Task: estimate the r2SCAN+rVV10 result for trigonal Cm₂SiI₂ (space group P3̄m1).
Answer: D(EF) 0.12 per eV per atom

Task: estimate the r2SCAN result for TiTa3Mn2 (space group P4/mmm).
Answer: D(EF) 0.58 per eV per atom

Q: What does r2SCAN give for tetragonal AgTeSe₂ (space group I4/mmm)?
A: The D(EF) is 0.57 per eV per atom.

Task: estimate the r2SCAN result for monoclinic Ca₃NpHf₂N₆ (space group C2/m).
Answer: D(EF) 0.087 per eV per atom

Q: What does r2SCAN+rVV10 give for monoclinic NiPtSe₄ (space group P2/m)?
A: The D(EF) is 0.32 per eV per atom.

Task: estimate the r2SCAN result for trigonal SrCaPt₂Zn₂ (space group P3̄m1).
Answer: D(EF) 0.35 per eV per atom

Q: What does r2SCAN give for orthorhombic LaVFe₁₁ (space group Imm2)?
A: The D(EF) is 0.50 per eV per atom.

Task: estimate the r2SCAN result for monoclinic Y₄ZnSe₂S (space group P2/m).
Answer: D(EF) 0.33 per eV per atom

Task: estimate the r2SCAN result for La3Pt4Si4 (space group Immm).
Answer: D(EF) 0.59 per eV per atom

Task: estimate the r2SCAN result for monoclinic MgPdSi₂ (space group P2₁/m).
Answer: D(EF) 0.23 per eV per atom

Task: estimate the r2SCAN result for tetragonal SrAg₉Al₂ (space group I4₁/amd).
Answer: D(EF) 0.34 per eV per atom

Task: estimate the r2SCAN result for orthorhombic TbAsS (space group Pnma).
Answer: D(EF) 0.005 per eV per atom

Task: estimate the r2SCAN result for BaSr4Ga2 (space group Cmmm).
Answer: D(EF) 0.71 per eV per atom

Q: What does r2SCAN+rVV10 give for monoclinic Sr₆IrPd (space group C2/m)?
A: The D(EF) is 0.54 per eV per atom.

Q: What does r2SCAN give for monoclinic Ta₄Nb₂Sn₃C₃ (space group C2/c)?
A: The D(EF) is 0.36 per eV per atom.

Task: estimate the r2SCAN result for hexagonal Sc₆PdSn₂ (space group P6̄2m).
Answer: D(EF) 0.68 per eV per atom